First-principles data

compound	symmetry	system	method	remark	Eb (positive if bound) [eV]
Ir	Fm-3m	F-O pair (F off-centre on a vacant Ir site and O off-centre on a vacant Ir site), 108-site supercell, 2.69 Å apart, on lattice sites 3.85 Å apart, sharing 2 host neighbours, F beside 3 Ir, O beside 3 Ir	r2SCAN	this method missed its lab check on indium's pairs in Cu and Ag; may include binding to the vacancies beside the guests; the interaction reaches far, so further shells and periodic images may matter	0.231
Ru	P6_3/mmc	substitutional-interstitial Ti-O pair (Ti on the Ru site), supercell of 96 sites, d_pair = 1.83 Å, no host neighbors in common, CN(O–Ru) = 3	RPBE on rescaled r2SCAN geometries	not checked against measurements	0.984